1. In₂O₃(111) (bixbyite, clean surface), Cl atom (in Cl3Hf; bonded to Hf, and to In of the surface) of the adsorbed product of the step HfCl4 → HfCl3* + Cl*, 0.56 nm⁻² coverage: r²SCAN ΔSCF on r²SCAN+rVV10 geometries (remark: not checked against measurements; the product may have lower forms) E_B(Cl 2p3/2) − E_B(Cl 2p3/2, Cl bonded to Hf in HfCl₄ gas) -2.56 eV, initial-state part of BE(Cl 2p3/2) − BE(2p3/2 of Hf-bonded Cl in HfCl₄ gas) -1.20 eV, screening term in ΔE_B(Cl 2p3/2) relative to Hf-bound Cl in HfCl₄(g) -1.36 eV